compound  case  theory  remark  result
NH3 on Br/Mo(110) at an Br precoverage of 6.2 atoms/nm²  1.12 nm² cell  r2SCAN+rVV10//rev-vdW-DF2  the same calculation in rev-vdW-DF2 missed its lab check on clean surfaces  ΔE_ads (negative for stable adsorption) -1.21 eV; ΔΔE_ads vs. clean surface (positive = weaker binding) 0.00 eV
the reaction Al(N(CH3)2)(Cp)* → Al(N(CH3)2)* + (Cp)* on Al/Ir-terminated IrAl(110)  -  rev-vdW-DF2  this method missed its lab check  barrier height from the adsorbed reactant to the transition state 0.41 eV